Simulation summary

When MgZn3O2S2 (C2) is calculated with HSE06, the average nearest-neighbor distance around Zn (CN = 2) is 2.012 angstrom and the average nearest-neighbor distance around Mg (CN = 2) is 1.984 angstrom.